First-principles data

crystal & case & method & remark & r(Si_attacked–O_molecule) [Å] \\
\hline
non-crystalline SiC hydrogenated to 42 at.% H (cell formula Si40C44H60) & reaction Si-CH3 + CH3OH → Si-OCH3 + CH4 of one molecule with one Si-CH3 bond, at one 1.87 Å bond picked for a low transition state, with the attacked Si bonded to 1 H and 3 C, and the leaving C to 3 H and 1 Si at angles of 107°, 112° and 114° to the bond, in the product & r2SCAN+rVV10 & the glass is a bond-switching model & 1.65 \\